[RPBE//rev-vdW-DF2] SiF2I2* -> SiF2I* + I* on RhSi(011) with the MnP structure, Si-terminated, in the b < a < c setting: apparent activation energy relative to the gas-phase reactant = 0.51 eV
[rev-vdW-DF2] MoF3 adsorbed on Mo(111) (remark: this method missed its lab check): surface binding energy of the adsorbate, Eb (negative if bound) = -6.15 eV, reaction energy of formation from solid molybdenum, gaseous HF and gaseous H2 = -4.64 eV
[r2SCAN+rVV10] Si(100)-(2×1):F with one F per dimer atom, etch step (*Si)2(*SiF)SiF + CF2(g) → (*Si)2SiF-CF2-*SiF (CF2 inserting into the Si-Si dimer bond), periodic slab with a lateral area of 1.18 nm² (remark: not checked against measurements): reactant adsorption energy (negative if bound) = -0.37 eV, ΔE (separated reactants → product) = -2.69 eV
[r2SCAN+rVV10] α-cristobalite SiO2(101) terminated by 4.9 non-geminal single silanol groups per nm², reaction O-Si(SiCl3)Cl2* + H → O-Si(SiCl3)Cl* + HCl (ligand's removal by a hydrogen atom; following O-H* + Si2Cl6 → O-Si(SiCl3)Cl2* + HCl; the grafted Si is bonded to one O of the surface; SiCl3 = trichlorosilyl), 1.63 nm² slab cell: R(H-Cl) in the transition-state geometry, new bond = 1.52 angstrom, TS bond length of the Si–Cl bond that is cleaved = 2.33 angstrom, lower bound on the imaginary frequency of the transition state = 392 cm^-1
[ωB97M-V/SMD//B3LYP-D4 with 12 explicit outer waters and a learned potential's vibrations] aqueous conversion of [PbCl3(H2O)]⁻ (seesaw, singlet) to [PbCl3]⁻ (trigonal pyramidal, singlet), reaction balanced with liquid water (remark: not checked against measurements; unsure by about 10 kJ/mol): change in standard Gibbs free energy at 25 °C = 0.0 kJ mol⁻¹
[harmonic transition-state theory on r2SCAN+rVV10//rev-vdW-DF2] SiHI* → SiI* + H* on Co/Si-terminated CoSi(100) (remark: the same calculation in rev-vdW-DF2 missed its lab check on barriers; the slab's lower magnetic state isn't used): common logarithm of the rate constant of the back reaction in s⁻¹ per site, at 300 °C and unit coverages = 12.5
[r²SCAN] amorphous indium gallium zinc oxide with an atomic ratio of In:Ga:Zn = 5:1:3, Zn atom (bonded to 4 O; to 5 O without the defect; 2.96 Å from the defect) at interstitial H (charge -1; as a hydroxyl; nearest metals Zn at 2.6 Å, In at 2.6 Å, Zn at 3.0 Å, In at 3.0 Å and In at 3.2 Å) (remark: not checked against measurements; a learned potential made the glass; it may ionize in a larger cell; metals trap two of the electrons, and in HSE06 such forms are almost never as stable as charge +1; includes a lasting rearrangement of the glass; without the cell's charged background, about 0.2 eV higher per unit of positive charge; with the core hole its sign may differ): Zn 1s binding energy shift in the initial-state approximation, relative to the Zn mean in the pristine film = 0.14 eV, initial-state chemical shift of the Zn 1s XPS binding energy from the same atom's defect-free value = 0.35 eV
[r²SCAN] a-In-Zn-O (cation ratio In:Zn = 1:1), O atom (bonded to 3 In and 1 Zn; 3.41 Å from the defect) at an O vacancy (charge 0; the missing O was bonded to 4 In; nearest metals In at 1.7 Å, In at 2.2 Å, In at 2.3 Å, In at 2.6 Å and Zn at 3.1 Å) (remark: not checked against measurements; a learned potential made the glass; includes a lasting rearrangement of the glass; with the core hole its sign may differ): O 1s binding energy shift in the initial-state approximation, relative to the O mean in the pristine film = 0.11 eV, initial-state chemical shift of the O 1s XPS binding energy from the same atom's defect-free value = -0.14 eV
[HSE06-D3//r2SCAN+rVV10] TiCl4(ads) on bare β-phase Ga2O3(010), associative (non-dissociative) adsorption at 0.73 nm⁻² (remark: not checked against measurements; partly dissociated, with a bond stretched by over 18%; the surface is metastable, as it has a lower form; a bond of the surface opens): adsorption energy, negative when adsorption is favourable = -3.58 eV
[B3LYP-D4/C-PCM] second intermediate in the aqueous cleavage of the Zr-N bond of Zr(OH)3-NHZr(OH)3 (a cluster model of the oxidised surface of a nitride of Zr) by HF2⁻, 3 further explicit waters, etchant at 1 mol/L, a path on which the metal first binds the new group; at this point: with the bond whole and a new group other than water on the metal: Zr–N(leaving group) distance = 2.293 angstrom
[r²SCAN] ZrB2 (P6/mmm), AlB2 prototype, fully relaxed shear in the (0001)[2-1-10] slip system (remark: past the first instability in r2SCAN): lowest phonon frequency at 24.5% shear strain (small-supercell wavevectors, translational modes excluded, negative if imaginary) = -2.77 THz
[PBEsol on r2SCAN+rVV10 geometries] 8-formula-unit BaZrO3 perovskite supercell with 2 Ca substituted for Ba, Pmm2 structure, single quasi-random cell, no applied stress, pseudo-cubic axes a, b, c from shortest to longest (remark: not checked against measurements): average zirconium Born charge along a = 6.04 e, bb component of the Born effective charge tensor averaged over Zr sites = 5.97 e, mean Z*cc(Zr) = 6.03 e, average oxygen Born charge along a = -2.90 e, bb component of the Born effective charge tensor averaged over O sites = -2.88 e, mean Z*cc(O) = -2.92 e
[ωB97M-V//ωB97X-D3(BJ)] dissociative electron attachment to gas-phase CF2 yielding F⁻ and CF (remark: not checked against measurements): minimum energy thermochemically required for the reaction at 0 K = 2.04 eV
[LAK on r2SCAN geometries] am-In2O3, O atom (bonded to 4 In; 3.05 Å from the defect) at interstitial H (charge -1; as H on metal; nearest metals In at 1.9 Å, In at 2.0 Å, In at 2.9 Å, In at 3.0 Å and In at 3.2 Å) (remark: such values missed their lab check; a learned potential made the glass; usually not the lowest form at this charge): ¹⁷O quadrupolar coupling constant C_Q = -3.11 MHz
[transition-state theory on r2SCAN+rVV10] amorphous HfO2 surface bearing 6.7 OH groups per nm², H2O adsorbed on a full inhibitor layer of butylphosphonic acid (bound by BuPO3H2 + OH* → PC4H10O3* + H2O; 3.3 per nm²), at a gas pressure of 10 Pa, in a 1.19 nm² simulation cell (remark: this method missed its lab check on layers' densities and losses; includes a rearrangement of the surface; one patch of a glass that a learned potential made): log10 θ_mol,eq (fractional, non-reactive) at 250 °C = -4.6
[r2SCAN+rVV10//rev-vdW-DF2] EtCp adsorbed on Al/Co-terminated CoAl(110) (remark: the same calculation in rev-vdW-DF2 missed its lab check; the slab's lower magnetic state isn't used): formation energy referenced to gas-phase CH4 and H2 = 6.33 eV